Computed values

gallium(III) arsenide, gold incorporated on the gallium sublattice (Au_Ga) | r2SCAN with HSE06 band edges | unpaired electrons (charge -1): 1 | unpaired electrons (charge -2): 0.00
zincblende SiGe, tin–carbon complex (Sn_Ge–C_Si), long-range-ordered alloy | HSE06 (remark: C_Si–Sn_Ge(0) can rearrange into a lower defect; shallow levels aren't counted) | only stable charge: 0 e